DFT results

a-InGaZnO4 (cooling rate 3 K/ps), In atom (bonded to 6 O at 2.11 to 2.51 Å), defect-free, quenched sample 5 | r2SCAN with semicore states (remark: such values missed their lab check, which had only other elements; a learned potential made the glass) | ¹¹⁵In quadrupole coupling C_Q (eQV_zz/h) 290 MHz